First-principles data

Compound	Space group	System	Functional	Remark	Result	measured
Mo₂Ge	P4/nmm	-	vdW-DF2	-	density of states N(E) averaged over approximately EF ± 0.2 eV 0.962 states/eV per atom	-
Ti3Rh3Ni2B	P-62m	-	DFT-PBEsol	-	computed band gap 0.00 eV	-
VRuF₆	R-3	-	r²SCAN+rVV10	-	formation enthalpy -2.57 eV atom⁻¹	-
Hf₅TiS₆	P-62m	-	DFT-r2SCAN	-	lattice parameter a 5.853 angstrom; c-axis lattice parameter 6.793 angstrom; density 9.333 g/cm³; average nearest-neighbor distance 2.571 angstrom; shortest S–X distance (X in the first shell) 2.554 angstrom; maximum distance from S to its first-shell neighbors 2.611 angstrom	-
RhPdCuAl	F-43m	at 12 GPa	DFT-PBEsol	without LO-TO splitting	ω_max(Γ) 322 cm-1	-
Cu3Au-type Pt₃Ni	-	-	SCAN	doubtful	net magnetic moment μ 0.39 μB per atom	-
CuNCO	P2₁/m	-	r²SCAN+D3(BJ)	-	density 3.427 g/cm³; average nearest-neighbor distance 1.359 angstrom; lattice parameter a 3.279 angstrom; unit cell dimension b 5.461 angstrom; c-axis lattice parameter 5.713 angstrom; lattice parameter β (conventional cell) 90.55 °	-
Ga₂BiSbS₄	P2	-	BEEF-vdW	-	cell volume per atom 23.1 Å³/atom	-
Sc₃As₂S	P-3m1	+2.4% biaxial strain parallel to (0001)	DFT (LDA)	-	lowest zone-center optical phonon frequency (negative if imaginary) 124.0 cm-1	-
PbAl₂ZrO₆	P-3m1	-	DFT-r2SCAN	-	conduction-band effective mass 1.55 m_0	-
NbVFe	Imma	+2.4% biaxial strain in the (010) plane, other dimensions held	DFT-PBEsol	-	computed band gap 0.00 eV	-
MgCdZnS3	P3m1	-3.6% biaxial strain in the (0001) plane	DFT-PBEsol	-	elastic strain energy 21.07 meV per atom; avg. in-plane stress (+ = tension) -4.214 GPa	-
copper aluminium disulphide	P6₃/mmc	+2.4% axial strain along [11-20] at fixed cross-section	DFT-PBEsol	-	εs 10.0	unstrained CuAlS2 (I-42d): static permittivity = 7
ScSbCo₂O₆	R3	-	DFT-PBEsol	not the ground state; without LO-TO splitting	ω_max(Γ) 628 cm-1	-
CsCu₂BiCl₆	R-3	P = 1 GPa	DFT-PBEsol	-	cell volume per atom 30.6 Å³/atom	-
tin monocarbide	R3m	-	DFT-HSE06	-	computed lowest direct band-gap energy E_dir 1.623 eV	-